Crystal; Space group; Case; Functional; Remark; Result; experimental value
GeSi3; P-4m2; Rh_Ge center, chemically ordered alloy; DD-RSH-CAM; "less sure for a partly filled d or f shell; this method missed its lab check"; "transition level above valence band (+1/0) 0.42 eV; transition level below conduction band (+1/0) 0.47 eV; transition level above valence band (0/-1) 0.70 eV; transition level below conduction band (0/-1) 0.20 eV"; -
Si; -; Mg_i center, charge-state-specific ground-state geometry; r2SCAN; -; "transition level above valence band (+2/+1) 0.59 eV; pressure coefficient of the transition level's height above the valence band (+2/+1) -11 meV/GPa; pressure coefficient of the transition level's depth below the conduction band (+2/+1) -6 meV/GPa"; Si (Fd-3m): defect level below the conduction band 256 meV, or 0.256 eV (for Mg, interstitial singly ionized Mg+, double donor, approximate ionisation limit, photoconductivity spectroscopy)
free-standing single layer of 1T-PtSe2 with one Pt atom missing; -; -; rev-vdW-DF2; such values missed their lab check; "transition level above valence band (0/-1) 1.29 eV; transition level below conduction band (0/-1) 0.01 eV; transition level relative to the vacuum level (0/-1) -4.57 eV"; -
zincblende BN; -; As_B center; r2SCAN with HSE06 band edges; the host's gap may be too narrow; "transition level above valence band (+1/0) 4.42 eV; transition level below conduction band (+1/0) 1.37 eV"; -
diamond (C); -; Al_i center; HSE06; "a lower state may be missing; the host's gap may be too narrow; this method missed its lab check"; "transition level above valence band (+3/+2) 0.63 eV; transition level below conduction band (+3/+2) 4.66 eV; transition level above valence band (+2/+1) 1.58 eV; transition level below conduction band (+2/+1) 3.71 eV; transition level above valence band (+1/0) 1.97 eV; transition level below conduction band (+1/0) 3.33 eV"; -
Sn-for-Se substitution in a freestanding 2H-phase MoSe2 monolayer; -; -; rev-vdW-DF2; such values missed their lab check; "transition level above valence band (-1/-2) 1.85 eV; transition level below conduction band (-1/-2) -0.36 eV; transition level relative to the vacuum level (-1/-2) -3.68 eV"; -
excess Mg atom in non-crystalline AlN; -; average of the lowest-energy sites of the cells; r2SCAN; "not checked against measurements; a learned potential made the glass; a charge between them is left out, as it didn't stay on the guest"; transition level above valence band (+2/0) 1.76 eV; -
Si2N2O; Cmc21; Zn on Si's site, net spin 1 μB at charge -1 and 0 μB at charge -2; HISS; this method missed its lab check; "transition level above valence band (-1/-2) 2.42 eV; transition level below conduction band (-1/-2) 5.01 eV"; -
4H-SiC; -; O_i center, spin-polarized, total moment 1 μB at charge state -1 and 0 μB at charge state -2, not the lowest-energy structure but a metastable one at charge state -1; DD-r2SCAN; one charge is never the lowest (negative U); "transition level above valence band (-1/-2) 1.03 eV; transition level below conduction band (-1/-2) 2.47 eV"; -
cuprite (Cu2O); -; Mg_Cu center, charge-state-specific ground-state geometry; HSE06; not checked against measurements; "transition level above valence band (+1/0) 1.53 eV; pressure coefficient of the transition level's height above the valence band (+1/0) 10 meV/GPa; pressure coefficient of the transition level's depth below the conduction band (+1/0) 13 meV/GPa"; -
interstitial Ir in a-SiN:H with 20 at.% H; -; average of the lowest-energy sites of the cells; PBEsol on r2SCAN geometries; "not checked against measurements; the glass is a bond-switching model; this method may prefer other sites"; transition level above valence band (+1/-1) 1.48 eV; -
In_Sn point defect in suspended monolayer 1T-SnSe2; -; -; r2SCAN+rVV10 + spin-orbit coupling; such values missed their lab check; "transition level above valence band (+2/+1) -0.58 eV; transition level below conduction band (+2/+1) 1.66 eV; transition level relative to the vacuum level (+2/+1) -6.88 eV; transition level above valence band (+1/-1) 0.25 eV; transition level below conduction band (+1/-1) 0.82 eV; transition level relative to the vacuum level (+1/-1) -6.04 eV"; -